First-principles data

According to PBEsol, the (11-20) surface of Al5PSb4 (R3m) (8.5 Å film) has a surface energy of 0.59 J/m2.
At the HSE06 level, a (100)-oriented surface of tetragonal Zn3Pt (I4/mmm) (film 9.3 angstroms in thickness) (remark: doubtful: it includes the strain energy of another functional's geometry) shows a surface energy of 1.38 J/m2.
At the PBEsol+D3(BJ) level, the (010) surface of SrBiO2Br (P21/m) (8.5 Å film) (remark: doubtful: it includes the strain energy of another functional's geometry) shows a surface energy of 0.78 J/m2.
According to rev-vdW-DF2, the (100) surface of Pd7InGe2 (I4/mmm) (4.0 Å film) (remark: doubtful: it includes the strain energy of another functional's geometry) has a surface energy of 1.46 J/m2.
At the SevenNet-l3i5 (machine-learned potential) level, a (100)-oriented surface of tetragonal MnScSi (P4/nmm) (film 3.7 angstroms in thickness) shows a surface energy of 1.93 J/m2.
At the HSE06 level, a (101)-oriented surface of tetragonal Sc6C2Bi3 (I4/mmm) (film 13.0 angstroms in thickness) (remark: doubtful: it includes the strain energy of another functional's geometry) shows a surface energy of 0.96 J/m2.
At the PBEsol level, a (100)-oriented surface of tetragonal Ni2MoSi2 (P4/mbm) (film 6.7 angstroms in thickness) shows a surface energy of 2.43 J/m2.
According to SevenNet-l3i5 (machine-learned potential), a (10-10)-oriented surface of hexagonal Al3AuY3Si2 (P-62m) (film 12.0 angstroms in thickness) has a surface energy of 1.13 J/m2.